rev-vdW-DF2+U predicts that ordered Ba0.5Sr0.5ZrO3 (space group Pmm2, orthorhombic) has an electron band mass of 0.59 mₑ.
DFT-PBEsol predicts that Li8HfO6 (space group R-3, rhombohedral) has a calculated min. direct gap of 5.704 eV.
PBE+U predicts that Na2CrFeO4 (space group Imma, orthorhombic) has a formation energy from the elements of -2.0 eV per atom.
DFT-PBE predicts that HfZrSiO6 (space group P3m1, trigonal) has a volumetric mass density of 7.165 g cm⁻³, an average nearest-neighbour interatomic distance of 2.008 Å, a length of lattice vector a of 3.586 Å, a c-axis lattice parameter of 8.193 Å and a mean distance d_avg of the 8 nearest atoms from the Si site of 2.040 Å.
DFT (r2SCAN) predicts that NiCoO2 (space group R-3m, rhombohedral) (on the lattice of PtCoO2) has a net magnetic moment μ of 1.0 μB/atom.
DFT-PBE gives LaTaO4 (space group P2/c, monoclinic) a formation energy from the elements of -3.3 eV per atom.
PET-MAD-S 1.6 (machine-learned potential) gives ordered Ba0.5Sr0.5FCl (space group Imma, orthorhombic) (+0.75% uniaxial strain along [001]) a strain energy per atom of 0.137 meV per atom and a uniaxial stress (+ tensile, − compressive) of 0.279 GPa.
DFT-PBEsol gives PbZnSSe (space group P3m1, trigonal) a formation energy from the elements of -0.5 eV per atom.
DFT (LDA) gives WMoN2 (space group P-6m2) (+2.4% biaxial strain in the (0001) plane) an electronic density of states near the Fermi level (within about 0.4 eV) of 0.457 states/eV per atom.
GFN1-xTB (tight binding) predicts that ordered Ge0.2Si0.8 (space group C2/m, monoclinic) has a shear modulus (VRH average) of 43.90 GPa, an E_Hill of 111.9 GPa, a ν_H of 0.274, an empirically estimated Vickers hardness of 6.628 GPa, a polycrystalline longitudinal sound velocity of 7.173 km/s and a transverse acoustic velocity v_T in polycrystalline form of 4.001 km/s. Experiment gives Ge0.2Si0.8 (alloy, Fd-3m) a Young's modulus of 141 GPa (polycrystal, n-type, spark plasma sintered, nanoindentation), a Poisson's ratio of 0.235 (polycrystal, n-type, ball milled and hot pressed) and a nanoindentation hardness of 13.7 GPa (polycrystal, n-type, spark plasma sintered).
DFT-PBEsol gives CoNiSi (space group Amm2) an average volume per atom of 11 Å³ per atom.
rev-vdW-DF2 predicts that NaScF4 (space group R-3m, rhombohedral) (remark: doubtful) has a directional harmonic mean hole mass ⟨1/m_h*⟩⁻¹ of 2.623 mₑ.